Calculated properties

When wurtz-stannite MgCu₂SiSe₄ (under uniaxial strain of +1.2% in the [010] direction) is calculated with DFT-LDA, the calculated E_g^dir is 0.745 eV.
When AlPTeSe₃ (#1) is calculated with DSH, the calculated band-gap energy is 1.97 eV.
We ran PET-OMAD-S (machine-learned potential) on ScZrRhCu (#216) (at 12 GPa) (remark: without LO-TO splitting) and found that its highest-frequency Γ mode without LO–TO splitting is 259 cm^-1.
We ran r²SCAN on MgCd₅S₆ (#146) (remark: without LO-TO splitting) and found that its highest-frequency Γ mode without LO–TO splitting is 331 cm^-1.
When Tl₂WCl₆ (#225) is calculated with GGA-PBEsol (remark: without LO-TO splitting), the highest-frequency Γ mode without LO–TO splitting is 353 cm^-1.
When ZrSe (#129) is calculated with r2SCAN+D3(BJ), the atomic volume is 20.2 A^3/atom.
When ordered Ga₀.₅Al₀.₅N (#59) (under biaxial strain of -1% in the (100) plane) is calculated with MN12-SX, the calculated E_g^dir is 4.264 eV.
We ran HISS on ordered Sr₃Al₂As₂.₅P₁.₅ (#1) and found that its calculated band-gap energy is 2.15 eV.
We ran HSE on MgTiF₆ (#148) and found that its formation enthalpy is -3.67 eV/atom.
When SrZn5 (P6/mmm) is calculated with GGA-PBEsol, the calculated band-gap energy is 0.00 eV.
We ran GGA-PBEsol on B1-MoN (Fm-3m) and found that its calculated band-gap energy is 0.00 eV. As measured, MoN (Fm-3m) has a band gap of 0 eV (B1, a metal, no gap).
When PdNi₂InSb (#156) (at 2.5 GPa) is calculated with HSE, the lowest ω_opt(Γ) (< 0 if imaginary) is 91.93 cm^-1.
When H₂SeCl (#1) (at 4 GPa) is calculated with rVV10, the longest Cl bond length in the first coordination shell is 1.348 Å and the ΔV/V_0 is -19.67 %.
When HfPdAgZn (#216) is calculated with r²SCAN, the atomic volume is 16.7 A^3/atom.
When KCsO (#129) is calculated with DFT-LDA, the lowest ω_opt(Γ) (< 0 if imaginary) is -48.61 cm^-1.
We ran GGA-PBEsol on SnZnS₂ (#5) and found that its formation enthalpy is -0.52 eV/atom.